Calculated properties

Formula & Case & Method & Remark & ε(+1/0) − E_VBM, a-Si4O5N2 [eV] & EC − Et (+1/0, a-Si4O5N2) [eV] \\
\hline
interstitial Si near the interface of Si4O5N2 on Si(001) & 1.2 Å into the Si from interface 1, bonded to 1 N + 1 O + 1 Si at charge +2, bonded to 1 N + 3 Si at charge 0 & HSE & one site in one model; a metastable level; this method missed its lab check & 2.80 & 3.20 \\